DFT results

Compound	Space group	Theory	vL (polycrystal) [km s⁻¹]	vt (polycrystal) [km s⁻¹]	Debye temperature (TD) derived from the elastic tensor [K]
GaInZn₃S₅	R3m	r2SCAN+rVV10, from the elastic constants	4.81	2.39	292